Within r2SCAN+rVV10, SiMe3Cl adsorbed on 4H-SiC(0001), with one OH on each top Si atom (coverage 1.02 per nm², intact) (remark: an idealized termination) is found to have a minimum non-bonding separation of adsorbate Cl from surface H of 2.64 angstrom and a largest change in silicon-chlorine bond length on adsorption of 0.012 angstrom.